{"formula": "TaZrCu", "sg": "I4mm", "case": "(100) surface plane, 7.2 Å film", "xc": "DFT (PBE)", "remark": "doubtful: it includes the strain energy of another functional's geometry", "surface energy [J/m²]": 2.19}
{"formula": "HfTiSi4", "sg": "F222", "case": "(110) surface, 8.4 Å film", "xc": "DFT (PBEsol)", "surface energy [J/m²]": 2.39}
{"formula": "InB₂Sb₃", "sg": "Imm2", "case": "(100) surface plane, 7.9 Å film", "xc": "PET-OMAD-S (machine-learned potential)", "surface energy [J/m²]": 0.66}
{"formula": "LaB₅P", "sg": "P4mm", "case": "(110) surface plane, 5.9 Å film", "xc": "PET-OMat-S (machine-learned potential)", "surface energy [J/m²]": 2.03}
{"formula": "KYS₂", "sg": "R-3m", "case": "(11-20) surface plane, 10.1 Å film", "xc": "r2SCAN+D3(BJ)", "surface energy [J/m²]": 0.93}
{"formula": "ordered AlAs₀.₅Sb₀.₅", "sg": "R3m", "case": "(11-20) surface plane, 6.3 Å film", "xc": "DFT (PBEsol)", "surface energy [J/m²]": 0.70}
{"formula": "ordered Mg₀.₅Zn₀.₅Se", "sg": "P3m1", "case": "(11-20) surface plane, 10.4 Å film", "xc": "MACE-MPA-0 (machine-learned potential)", "surface energy [J/m²]": 0.36}
{"formula": "rutile RhO₂", "case": "(100) surface plane, 4.5 Å film", "xc": "SevenNet-l3i5 (machine-learned potential)", "surface energy [J/m²]": 1.34}
{"formula": "Al₅GaN₆", "sg": "P31m", "case": "(10-10) surface plane, 9.4 Å film", "xc": "DFT-LDA", "remark": "doubtful: it includes the strain energy of another functional's geometry", "surface energy [J/m²]": 2.72}
{"formula": "ReCoB", "sg": "Pnma", "case": "(100) surface plane, 5.6 Å film", "xc": "DFT (PBEsol)", "surface energy [J/m²]": 3.77}
{"formula": "Ta₂MoCo₉", "sg": "R-3m", "case": "(0001) surface plane, 12.3 Å film", "xc": "EAM (force field)", "surface energy [J/m²]": 2.19}
{"formula": "TiNbCN", "sg": "R3m", "case": "(11-20) surface plane, 6.1 Å film", "xc": "PET-MAD-S 1.6 (machine-learned potential)", "surface energy [J/m²]": 3.10}
{"formula": "GaAlNAs", "sg": "R3m", "case": "(11-20) surface plane, 5.4 Å film", "xc": "DFT (PBEsol)", "surface energy [J/m²]": 0.58}
{"formula": "GaP", "case": "(110) surface plane, 3.8 Å film", "measured": "surface energy 1.9 J/m² (zinc-blende, (110) face)", "xc": "RPBE", "remark": "doubtful: it includes the strain energy of another functional's geometry", "surface energy [J/m²]": 0.50}
{"formula": "beta-LiPb", "sg": "Pm-3m", "case": "(110) surface, 12.6 Å film", "xc": "DFT (PBE)", "surface energy [J/m²]": 0.44}
{"formula": "TlBiTe₂", "sg": "R-3m", "case": "(10-10) surface plane, 6.6 Å film", "xc": "DFT (PBE)", "surface energy [J/m²]": 0.32}